Computed values

InGaAs2, recoiling In atom, CuAu-ordered zinc blende structure, bonded to 4 As, 144-atom cell at 0 K, kicked along [-0.48 -0.73 1], 14° from pointing at a bonded neighbour, on a line that passes 0.6 Å from the As atom 2.5 Å ahead, one trajectory after a recoil of 10.9 eV by HSE06 on r2SCAN geometries (remark: not checked against measurements) => maximum potential energy along the trajectory relative to the perfect crystal 9.46 eV